Calculated properties

Within PBEsol, Li$_2$FCl (space group P4/mmm) (remark: doubtful) is found to have a direction-averaged hole mass m$_h$ (harmonic mean) of 0.927 m₀.
Within r2SCAN, MgZnSSe (space group P3m1) is found to have a direction-averaged hole mass m$_h$ (harmonic mean) of 0.462 m₀.
Li$_2$Co$_3$TaO$_8$ (space group R$\bar{3}$m) (-2% [0001] uniaxial strain) was studied in PBEsol, where its direction-averaged hole mass m$_h$ (harmonic mean) equals 2.925 m₀, its strain energy equals 2.615 meV atom⁻¹ and its stress along the uniaxial loading direction (positive for tension) equals -4.085 GPa.
MgSc$_2$O$_4$ (space group I4/mmm) (using the MgY$_2$O$_4$ cell parameters) was studied in PBEsol, where its direction-averaged hole mass m$_h$ (harmonic mean) equals 1.188 m₀.